Simulation summary

ωB97M-V with measured sublimation enthalpies predicts that the reaction Ru(CH2CHCHCH2)(PhEt)(g) + 32 O3(g) → Ru(s) + 12 CO2(g) + 32 O2(g) + 8 H2O(g) (PhEt: ethylbenzene) (remark: this method missed its lab check) has a change in enthalpy on reaction, ΔH, at 298 K of -130.58 eV.
r2SCAN on r2SCAN+rVV10 geometries predicts that Si_Hf at the 180° domain wall on (010) in polar orthorhombic Hf0.5Zr0.5O2 (space group Pca2_1) (with the tetragonal pattern kept and the polar layers in register, cations ordered in planes that alternate along c, at +1% biaxial strain across the polar axis, charge 0, defect at (0, 0, 0) of the non-polar parent's cell, one defect per 53 Å² of wall) (remark: not checked against measurements; the defect partly reverses its neighbours; the wall slides freely from some places) has a defect–wall interaction energy, with attraction counted as positive of 0.737 eV.
r2SCAN-D4//PBE0-D3(BJ) gives the gas-phase reaction NbFCl4 → NbCl4 + F (remark: not checked against measurements) a DH_298 (bond dissociation enthalpy) of 462.4 kJ/mol.
r2SCAN+rVV10 gives a 5-atom W cluster on α-cristobalite SiO2(101) with 4.9 NH2 per nm² (lowest form found, unreacted with the surface) (remark: this method missed its lab check; may include a change of the surface itself; rests on an intact structure that is metastable against reacting with the surface; the surface is metastable, as it has a lower form) a −E_form per atom of the adsorbed cluster, relative to isolated adatoms (positive = stable) of 3.62 eV, a binding energy of one atom to the rest of the adsorbed cluster, relative to an isolated adatom (positive if bound) of 5.05 eV, an energy per metal atom referenced to the bulk phase of the metal of 3.80 eV, an energy released per atom on forming the adsorbed cluster from free gas-phase atoms (positive if exothermic) of 4.56 eV and a binding energy relative to separate adsorbed clusters of 3 and 2 atoms (positive if bound) of 6.37 eV.
HSE06-D3(BJ)//r2SCAN+rVV10 predicts that the etch step (*N)3Si(NH2) + HF(g) + H2O(g) → (*N)3SiF + H2O(g) + NH3(g) (HF replacing NH2, with H2O as the proton's relay) on amorphous Si3N4 with 4.3 NH2 and 4.3 NH per nm² (at the Si that starts bonded to N at 1.73, N at 1.73, N at 1.79 and N at 1.79 Å, whose 1.73 Å bond breaks, 1.16 nm² cell) (remark: r2SCAN+rVV10 missed its lab check on barriers; a higher saddle may lie on the way; its edge-sharing tetrahedra may be unusually reactive; one patch of a glass that a learned potential made; one site of one small amorphous model; the saddle covers only a later part of the step; the surface is metastable, as it has a lower form) has an activation energy from the adsorbed state of 1.27 eV and an ETS (relative to separated reactants) of -0.42 eV.
HSE06 + Boltzmann transport with a constant mean free path predicts that CuZr2 (C2/m) (relaxed using the r2SCAN functional, b the shortest axis and a the longest) (remark: not checked against measurements) has an orbital magnetoresistance with the field perpendicular to the current (three-axis average, field × mean free path = 100 T nm) of 1.9 %, an orbital magnetoresistance with the field perpendicular to the current (three-axis average, field × mean free path = 1000 T nm) of 49 %, a relative resistivity change from orbital motion in a longitudinal magnetic field, averaged over three axes at Bℓ = 100 T nm of 1.1 % and a relative resistivity change from orbital motion in a longitudinal magnetic field, averaged over three axes at Bℓ = 1000 T nm of 24 %.
HSE06 hybrid DFT predicts that Au on Si's site next to interstitial F in diamond cubic Si (Fd-3m) (charge +1, spin 1/2, about Cs symmetry, nucleus: Si with 4 Si at 2.34 to 2.35 Å, 3.72 Å from the atom with the most spin) has a Voronoi spin population of the atom of 0.055 electrons, a local s-channel spin population (PAW-sphere projection) of 0.005 electrons, a p-projected spin magnetization within the atom's PAW sphere of 0.021 electrons and an atomic d spin population ρd (PAW sphere) of 0.002 electrons.
harmonic transition-state theory on RPBE//rev-vdW-DF2 gives the fragmentation Ta(NH2)(HI)I2(a) → Ta(NH2)I2(a) + HI(a) on (10-11)-oriented ε-TaN with nitrogen termination (remark: the saddle is mainly another motion than the bond's breaking; further bonds break past the saddle) a log10(kf/s⁻¹) at 200 °C of 11.7, a log10(kf/s⁻¹) at 300 °C of 11.9, a log10(kf/s⁻¹) at 400 °C of 12.0 and a log10 of the site-normalized backward rate constant in s⁻¹ at unit coverages, 300 °C of 5.7.
r2SCAN meta-GGA predicts that an O atom (bonded to 1 In, 1 Ga and 2 Zn; 3.30 Å from the defect) at interstitial H (charge +1; as a hydroxyl; nearest metals In at 2.6 Å, In at 2.7 Å, Ga at 3.0 Å, Ga at 3.0 Å and Zn at 3.4 Å) in InGaZnO4 in the amorphous phase (remark: not checked against measurements; a learned potential made the glass; without the cell's charged background, about 0.2 eV higher per unit of positive charge; with the core hole its sign may differ) has an initial-state O 1s core-level shift (CLS) from the mean O binding energy in the defect-free film of 0.26 eV and an initial-state ΔBE(O 1s) vs. the same atom without the defect of 0.05 eV.
HSE06 hybrid DFT predicts that the complex formed by Zr-site Al and O-site C (Al_Zr–C_O) in ZrHfO4 (Pc) (chemically ordered alloy, most stable configuration at every charge state) (remark: the supercell may bias an open shell's anisotropy; not checked against measurements) has a minimum principal component of the elastic dipole tensor for q = 0 (positive = expansive) of -0.2 eV, a median of the three elastic dipole tensor eigenvalues for the defect with charge 0 (positive when the crystal tends to expand) of 5.0 eV and a maximum eigenvalue of the elastic dipole tensor Pij for q = 0 (positive = expansive) of 12.4 eV.
HSE06//r2SCAN+rVV10 predicts that the removal of one surface atom as HfCl4(g) on restructured bare (001) surface of monoclinic HfO2 following exchange of 5.7 oxygen atoms per nm² for 2 Cl apiece (surface area of 1.05 nm² per cell) (remark: not checked against measurements; a rebuilt layer, which a real surface needn't reach; an upper bound) has a minimum removal energy over the sites sampled, any ligands coming from the surface of 1.84 eV.
optB88-vdW//rev-vdW-DF2 predicts that the reaction Al(CH3CH(CH2)CH3)3* + Ti(N(CH3)2)2Cl2* → Al(CH3CH(CH2)CH3)3Cl* + Ti(N(CH3)2)2Cl* on Al-terminated Al3Ti(110) (remark: this method puts whole depositions too far uphill) has a ΔE of reaction with adsorbates at infinite separation of -0.05 eV.